Simulation summary

We ran TASK on a C vacancy with added 3 H near the interface of SiO2 on the polar faces of 4H-SiC (3.8 Å into the 4H-SiC from interface 1, the Si face, (0001), of 4H-SiC against SiO2) (remark: one site in one model; the same calculation in HSE06 missed its lab check) and found that its trap energy ET − EV for the +1/0 transition, with EV of 4H-SiC is 1.86 eV and its trap energy ET − EV for the 0/-1 transition, with EV of 4H-SiC is 2.27 eV. When the gas-phase formation of TiI4 and HF from TiFI3 and HI by protonolysis is calculated with ωB97X-D3(BJ), the length of the newly formed Ti–I bond in the first product is 2.49 Å, the Mayer bond order of the new Ti-I bond in the first product is 1.33, the Ti Hirshfeld charge (first product) is 0.17 e, the H-F distance (new bond, second product) is 0.93 Å and the Mayer bond order (MBO) of the newly formed H–F bond in the second product is 0.97. We ran r2SCAN+rVV10 on one O atom on free-standing monolayer 1H-WSe2 with two Se vacancies, one in each face and as close as they can be (remark: barely checked against measurements) and found that its binding energy Eb at the lowest-energy site (with respect to the isolated atom, positive for binding) is 7.06 eV, its formation energy at the deepest site with ½ O2 as reference is -4.25 eV and its deepest-site energy with respect to the adsorbed atom on the undefected layer is -4.68 eV. When an O atom (bonded to 1 Ga and 2 Zn; 2.66 Å from the defect) at interstitial H (charge +1; as a hydroxyl; nearest metals Zn at 2.5 Å, Ga at 2.5 Å, Zn at 2.6 Å, Zn at 2.9 Å and Zn at 3.1 Å) in a-GaZnO (Ga:Zn = 1:2) is calculated with HSE06 on r2SCAN geometries (remark: such values missed their lab check; a learned potential made the glass), the nuclear quadrupole coupling constant C_Q of ¹⁷O is 5.54 MHz. We ran RPBE//r2SCAN+rVV10 on the etch step *OH + *OH → *O + H2O(g) (H2O forming from OH and a neighbouring OH; once the site has reacted with 2 HCl) on bare rutile SnO2(110) (1.29 nm² cell) (remark: not checked against measurements; other bonds change too; sensitive to the slab's thickness; the initial surface may have a lower form) and found that its reaction energy (to the separated products, at the best site found) is 1.61 eV. When Mn in an interstitial position in zincblende Si0.5Ge0.5 [F-43m, #216] (an ordered alloy, charge 0, spin 3/2, about C3v symmetry, nucleus: Si with 4 Ge at 2.40 Å, 9.91 Å from the atom with the most spin, mean of 3 alike) is calculated with DD-PBE0 on HSE06 geometries (remark: the ground state is unsure), the net spin within the atom's Voronoi cell is -0.001 electrons. When a single gold adatom at the B-type step edge, with its triangular microfacet, on aluminum (111) is calculated with transition-state theory on PBEsol with r2SCAN+rVV10's prefactor (remark: the same calculation in r2SCAN+rVV10 missed its lab check on barriers), the hopping rate per path for step descent at 25 °C is 8.3e+06 s⁻¹, the hopping rate per path for step descent at 100 °C is 9.7e+07 s⁻¹, the hopping rate per path for step descent at 250 °C is 1.6e+09 s⁻¹ and the hopping rate per path for step descent at 400 °C is 7.5e+09 s⁻¹. We ran harmonic transition-state theory on r2SCAN+rVV10//rev-vdW-DF2 on the reaction Ru(EtCp)(dmpd)* → Ru(CH3C(CH2)CHC(CH2)CH2)(EtCp)* + H* on Ru(10-15) precovered with 5.9 NH per nm² (1.69 nm² cell, dmpd: 2,4-dimethylpentadienyl) (remark: the same calculation in rev-vdW-DF2 missed its lab check on clean surfaces' barriers; the layer rearranges into a higher form than its reference, and a lower one may exist; the barrier may be far too high, as the path may not begin at the reactant's lowest pose; the search may have missed a lower arrangement of the layer; may be too fast, as any rise to the separated fragments isn't counted) and found that its log10 of the rate constant of the forward reaction in s⁻¹ at 200 °C is 0.1, its log10 of the rate constant of the forward reaction in s⁻¹ at 300 °C is 2.3 and its log10 of the rate constant of the forward reaction in s⁻¹ at 400 °C is 3.8. When an In atom (bonded to 5 O; 3.97 Å from the defect) at an O vacancy holding one H (charge -1; as H on metal; the missing O was bonded to 1 In, 2 Ga and 1 Zn; nearest metals Ga at 1.6 Å, Ga at 1.6 Å, Zn at 2.1 Å, In at 2.1 Å and In at 3.7 Å) in amorphous oxide with a metal composition of In:Ga:Zn = 2:1:1 is calculated with r2SCAN (remark: not checked against measurements; a learned potential made the glass; it may ionize in a larger cell; metals trap two of the electrons, and in HSE06 such forms are almost never as stable as charge +1; without the cell's charged background, about 0.2 eV higher per unit of positive charge; with the core hole its sign may differ), the In 1s binding energy shift in the initial-state approximation, relative to the In mean in the pristine film is 0.17 eV and the In 1s binding energy shift in the initial-state approximation, relative to the same atom without the defect is -0.06 eV. We ran r2SCAN+rVV10 on the band of the rock of CH2 bonded to C and O (the highest in wavenumber of 3 such; one mode per cell) at the reacting site after the step O-HfCl3* + glycol → O-HfCl2(OCH2CH2OH)* + HCl (earlier: HfCl4 binds at O-H and loses Cl as HCl) on low-cristobalite SiO2(101) (single-silanol coverage: 4.9 nm⁻²) (1.6 nm² cell) (remark: such values missed their lab check in r2SCAN+rVV10; the product may have lower forms) and found that its band position (harmonic approximation) is 1121 cm-1. When an O atom (neighbours Ga at 1.91 Å (which has 5 O), Ga at 2.02 Å (5 O), In at 2.05 Å (6 O), In at 2.23 Å (6 O)) in amorphous In-Ga oxide (In:Ga = 1:5) (defect-free, quenched sample 3, 1 eV broadening, energy scale calibrated to ZnO's measured peak) is calculated with r2SCAN with a full core hole (remark: such values missed their lab check; a learned potential made the glass), the O K-edge XANES onset energy at σ = 0.25 Mb is 532.55 eV, the centre of gravity of the oxygen K-edge X-ray absorption spectrum over 528–548 eV is 538.85 eV, the location of the 1st of 3 maxima in the O K-edge absorption cross-section is 534.4 eV, the O K-edge photoabsorption peak location (no. 2 of 3) is 537.8 eV and the O K-edge absorption peak energy (3rd of 3 peaks) is 539.9 eV. We ran r2SCAN-D4/SMD//B3LYP-D4 on the aqueous Ge–O bond-breaking reaction between H2O and Ge(OH)3-OSiH3 (a molecular model of the oxide of SiGe) (no further explicit waters, etchant at 1 mol/L, direct path with no adduct) (remark: this method missed its lab check) and found that its ΔG of the reactant complex vs. separated reactants (25 °C) is 8.9 kJ mol⁻¹, its ΔG(TS) relative to separated reactants (Ge–O formation, Ge–O scission, H transfer, 25 °C) is 93.0 kJ mol⁻¹ and its ΔG of the product complex vs. separated reactants (25 °C) is 21.0 kJ mol⁻¹.